Simulation summary

At the DD-PBE0 on HSE06 geometries level, a complex of a nitrogen vacancy defect and carbon incorporated on the boron sublattice (v_N–C_B) in hexagonal BN (at the measured lattice, charge -1, spin 1/2, about C1 symmetry, nucleus: B with 3 N at 1.42 to 1.47 Å, 2.42 Å from the atom with the most spin) (remark: this charge is never the stable one) shows an isotropic component of the boron-11 hyperfine interaction of 0.55 MHz, an A_dip(¹¹B) (A∥ = A_iso + 2A_dip) of 1.63 MHz, a nuclear quadrupole coupling constant of ¹¹B of 3.70 MHz and a N↑ − N↓ in the atom's Voronoi cell of 0.029 electrons.